DFT results

formula & space group & system & method & calculated electronic band gap [eV] \\
\hline
MnAu$_2$ & I4/mmm, tetragonal & constrained to the TiAu$_2$ lattice & HSE06 hybrid DFT & 0.00 \\